First-principles data

Heusler CeCu2In(1 1 0) surface, d_slab = 9.4 Å by GGA-PBEsol -> spin polarization near the Fermi level 40.34 %, maximum local spin moment 0.762 μB
ScIrCoGa(1 1 0) surface (space group F-43m), d_slab = 10.7 Å by GGA-PBEsol (remark: doubtful) -> spin polarization near the Fermi level -16.78 %
Ag2MnAlS4 (space group I-4), V_Ag^{×} (site 1 of 2), calculated in a cell of 32 atoms by r2SCAN+rVV10 -> spin polarization near the Fermi level 90.96 %, net spin magnetic moment per cell 15 μB, maximum local spin moment 4.024 μB
MgV2Ga4 (space group I4/mmm), Ta_V, 1 out of 8 by r2SCAN+D3(BJ) (remark: doubtful) -> spin polarization near the Fermi level -0.45 %, net spin magnetic moment per cell 0.592 μB, maximum local spin moment 1.991 μB
Heusler MnCo2Si (space group Fm-3m), Re_Co, 1 out of 16 by r²SCAN (remark: doubtful: the average over energy may be far from the value at the Fermi level itself, and can even change the other way) -> spin polarization near the Fermi level 85.35 %
Ir2ZnAl, film, in (110) orientation,, roughly 13 Å in thickness, outermost Ir sites occupied by Co by HSE -> spin polarization near the Fermi level -1.57 %, maximum local spin moment 1.821 μB
CuAl2O4 (space group Fddd), Ge_Cu, 1 out of 4 by HSEsol (remark: doubtful: the run may have ended in a false, metastable or unconverged electronic or spin state) -> spin polarization near the Fermi level -99.76 %, maximum local spin moment 0.397 μB
CoPtZn2(1 1 0) surface (space group Fm-3m), d_slab = 6.2 Å by HSE03 (remark: doubtful) -> spin polarization near the Fermi level -3.09 %